Computed values

r2SCAN-D4//ωB97X-D3(BJ) run on gas-phase ion-pair formation e⁻ + SeH(NMe2) → Se(NMe2)⁺ + H⁻ + e⁻ (remark: not checked against measurements) finished: thermochemical threshold at 0 K = 9.71 eV
HSE run on LiRuGa₂ in Fm-3m, cubic (remark: not checked against measurements) finished: total Fermi surface area, summed over both spins = 35.1 Å⁻², Fermi velocity averaged over the Fermi surface = 9.29 ×10⁵ m/s, Fermi-level DOS per atom = 0.337 states/(eV atom)
PBE0-D3(BJ)/SMD//B3LYP-D4 with no outer waters and a literature proton hydration energy run on acid dissociation equilibrium HNO₂ ⇌ H⁺ + NO₂⁻ in aqueous solution, ligand, in any protonation state: nitrite (remark: the same calculation in ωB97M-V/SMD missed its lab check; the method's mean absolute error on like measurements is 3.8 log units) finished: pKa (25 °C) = 3.6
r2SCAN+rVV10 run on hydrogenated amorphous silicon nitride (SiN:H) with 20% H (modelled as Si44N62H26), one CO molecule, at one cell's lowest site, centred 2.11 Å from the nearest atom of the undisturbed glass, closest contact C to H 2.05 Å (remark: not checked against measurements; the glass is a bond-switching model; for the intact gas, which may also react with the glass) finished: insertion energy (from the gas phase, negative when bound) = 0.31 eV, zero-point vibrational energy (ZPVE) correction to the solution energy = 0.05 eV
r2SCAN+rVV10 run on methylated amorphous SiO2 (a model of SiOCH), with 2.8 Si-CH3 and 1.4 OH per nm², reaction C2F3O2* + H2 → CF3COOH + H* at a full inhibitor layer of CF3COOH (bound by CF3COOH + OH* → C2O2F3* + H2O; 0.7 per nm²), 1.45 nm² cell (remark: one patch of a glass that a learned potential made; the slab may have a lower form) finished: product-state length of the newly formed H–Si bond = 1.47 Å
r2SCAN+rVV10 run on (010)-oriented surface of P21/c monoclinic ZrO₂, with water at a chemical potential of -1.5 eV from a free molecule's energy at 0 K, lowest termination found (remark: not checked against measurements) finished: surface energy = 1.62 J/m², water coverage = 0 H2O per nm²
LAK on r2SCAN geometries run on amorphous mixed oxide of indium, gallium and zinc in the atomic proportions 1:1:4, Ga atom (bonded to 4 O at 1.78 to 1.87 Å), quenched sample no. 4, free of defects (remark: such values missed their lab check; a learned potential made the glass) finished: C_Q(⁷¹Ga) = -16.9 MHz
r²SCAN run on Cl at the Cu(111)/Ru(0001) coincidence interface, area per solute 0.72 nm², surface cell ratio 13:12, relative rotation 16.1°, residual Ru strain -2.7% / -2.7% (remark: this method missed its lab check; an idealized interface, with no sites tried inside the Ru; the conductor would break within itself first) finished: change in Griffith work of interfacial separation per solute atom (Rice-Wang, negative if embrittling), solute on the copper fracture surface = -3.34 eV, change in work of separation per area for cleavage that leaves the solute on copper = -0.74 J m-2
r²SCAN run on NiSi in Pnma, orthorhombic, S trapped at a vacancy of Ni, S coordination: 4 Si + 1 Ni finished: S Bader charge = -1.40 e, S Bader volume = 17.6 Å3
r²SCAN run on amorphous mixed oxide of indium, gallium and zinc in the atomic proportions 1:1:2, O atom (bonded to 2 In and 2 Zn; 3.19 Å from the defect) at an O vacancy holding one H (charge -1; as H on metal; the missing O was bonded to 2 In and 2 Zn; nearest metals In at 1.7 Å, Zn at 1.9 Å, Zn at 2.0 Å, Zn at 2.6 Å and Zn at 3.3 Å) (remark: such values missed their lab check; a learned potential made the glass; it may ionize in a larger cell; metals trap two of the electrons, and in HSE06 such forms are almost never as stable as charge +1; includes a lasting rearrangement of the glass) finished: ¹⁷O C_Q = -2.00 MHz, quadrupolar asymmetry parameter ηQ = 0.12
r2SCAN+rVV10 run on GeO₂ (amorphous), reaction Ge-O + H2O → Ge-OH + H-O of one molecule with one Ge-O bond, representative scissile bond of 1.75 Å, attacked Ge center 4-fold coordinated by O, departing O 2-fold by Ge with a bond angle of 132° (remark: this method missed its lab check on reaction energies; a learned potential made the glass; the attacked bond doesn't fully break) finished: free energy change of the reaction at 25 °C with every gaseous species at 1 bar = 0.64 eV, free energy change of the reaction at 400 °C with every gaseous species at 1 bar = 1.24 eV, free energy change of the reaction at 900 °C with every gaseous species at 1 bar = 2.01 eV
PBE0-D3(BJ)/SMD//B3LYP-D4 run on H₃PO₄-promoted Si–N bond cleavage by H2O in aqueous solution at a SiF-NH corner of the silicon nitride model cage Si₄(NH)₆ (H on the other corners), 3 additional explicit water molecules, 1 M etchant, associative mechanism (remark: this method missed its lab check; the change with temperature is unreliable; ωB97M-V's Si-N barriers are far below those from measured etch rates) finished: decadic logarithm of the Eyring–Polanyi rate per bond in s⁻¹ at 80 °C with etchant at 1 mol dm⁻³ = 8.9, decadic logarithm of the Eyring–Polanyi rate per bond in s⁻¹ at 160 °C with etchant at 1 mol dm⁻³ = 8.0
RPBE//r2SCAN+rVV10 run on amorphous Si3N4 with 4.3 NH2 and 4.3 NH per nm², etch step (*N)2SiF2 + H2O(g) → (*N)SiF2(OH) + *NH (H2O breaking the Si-N back bond; once the site has reacted with 1 HF), at the Si that starts bonded to F at 1.59, F at 1.61, N at 1.73 and N at 1.75 Å, whose 1.73 Å bond breaks, 1.16 nm² cell (remark: not checked against measurements; one patch of a glass that a learned potential made; one site of one small amorphous model; the surface is metastable, as it has a lower form) finished: adsorption energy E_ads before reaction (negative = exothermic) = -0.03 eV, net energy change from non-interacting reactants to product at the preferred site among those tested = -0.79 eV
rev-vdW-DF2 run on MoOI₂(ads) → MoI₂(ads) + O(ads) on the Mo(321) surface (remark: the barrier may be far too high, as the path may not begin at the reactant's lowest pose) finished: TS Mo···O distance (bond cleavage) = 2.61 Å, magnitude of the imaginary vibrational wavenumber at the saddle point, slab kept rigid = 128 cm-1, q_Bader(ads) at the TS = -1.56 e, ΔE_ZPE‡ for the forward reaction = -0.02 eV
r²SCAN run on TaSi₂ in P6₂22, hexagonal, titanium diffusion by exchange with a vacancy, replacing tantalum, paired with a vacancy on the Ta sublattice, rich limits from elemental solids or vacancy formation energy falling to zero, secondary compounds ignored (remark: this method missed its lab check; an upper bound; diffusion in real samples may be far faster) finished: activation energy of diffusion with equilibrium vacancies, Ta-rich = 9.07 eV, activation energy of diffusion with equilibrium vacancies, Si-rich = 7.70 eV
r2SCAN + Boltzmann transport with electron-phonon scattering run on LuPd₃ in Pm-3m, cubic (remark: this method missed its lab check) finished: ρph(295 K) = 9.08 μΩ·cm, phonon-limited electron mean free path at 295 K, calculated as ρλ divided by the phonon-limited resistivity = 14.8 nm